Pm-3m NiAl(110) on P-3m1 BaMg2P2(10-11) by r2SCAN+rVV10 (remark: this method failed a lab check: work of separation) => work of separation 1.03 J/m²
hexagonal Yb3Si5(10-10)/hexagonal SrIn2P2(0001) interface by r2SCAN+rVV10 with HSE06 band edges (remark: this method failed a lab check: a barrier's change between two metals on one substrate) => electron barrier 0.869 eV, hole barrier 0.133 eV
2D heterostructure GeBi2Te4/CdI2 by r2SCAN+rVV10 with HSE06 band edges => electron barrier from the lower sheet into the upper -1.12 eV
zinc-blende AgI(100) with a cubic CaO(100) overlayer by r2SCAN+rVV10 => work of separation 0.457 J/m², shortest distance across 2.27 Å, interface dipole -1.51 eV
amorphous TiO2/GaN by r2SCAN (remark: a learned potential made the glass) => insulator density 3.38 g/cm³, insulator's optical permittivity 4.89
Pm-3m ScPt(110) on Fm-3m KF(100), fit 2 by r2SCAN+rVV10 => shortest distance across 2.14 Å, interface dipole 3.55 eV
Mo3Y on top of amorphous ZrO2 by r2SCAN (remark: a learned potential made the glass; this method failed a lab check: effective work function on HfO₂) => effective work function 3.57 eV
tetragonal Rb2HgO2(110) with a tetragonal BaWO4(101) overlayer, lattice match 2 by r2SCAN+rVV10 => work of separation 0.629 J/m², shortest distance across 2.55 Å, interface dipole -0.268 eV
M-GdNbO4(110) with a trigonal SrZn2P2(10-11) overlayer by r2SCAN+rVV10 => work of separation 0.827 J/m², shortest distance across 2.07 Å, interface dipole 1.32 eV
Mn3Co4Ge (I4/mmm) by r2SCAN => bulk modulus 206 GPa
alpha-Mg2O4Si by DD-r2SCANH => excess of the least direct gap over the band gap by DD-r2SCANH 0.00 eV
Fm-3m Rb2O(111) on Pnma Sb2Se3(101), fit 3 by r2SCAN+rVV10 => work of separation 0.334 J/m², shortest distance across 3.35 Å, interface dipole -2.99 eV
R-3m MgB9N(0001) on P42/mnm NiF2(101) by r2SCAN+rVV10 with HSE06 band edges => valence offset (film less substrate) 2.36 eV, conduction offset (film less substrate) -1.28 eV
tetragonal Sr4P2O(001) with a body-centered cubic V(110) overlayer, lattice match 2 by r2SCAN+rVV10 (remark: this method failed a lab check: work of separation) => work of separation 1.43 J/m²
cubic GaAs(110) with a rhombohedral MoS2(0001) overlayer by r2SCAN+rVV10 => work of separation 0.259 J/m², shortest distance across 3.41 Å, interface dipole 0.152 eV
Mn6GeSi (P4/mmm), (112) surface by r2SCAN => surface energy 1.60 J/m2